Computed values

We ran r²SCAN on an O atom (bonded to 1 In, 1 Ga and 1 Zn; 2.74 Å from the defect) at an O vacancy (charge 0; the missing O was bonded to 2 Ga and 1 Zn; nearest metals Ga at 1.4 Å, Zn at 1.4 Å, Ga at 2.1 Å, Zn at 3.5 Å and Zn at 3.6 Å) in amorphous InGaZnO4 cooled from the melt at 3 K/ps (remark: such values missed their lab check; a learned potential made the glass) and found that its quadrupole coupling C_Q of ¹⁷O is 5.39 MHz and its field-gradient asymmetry η is 0.04.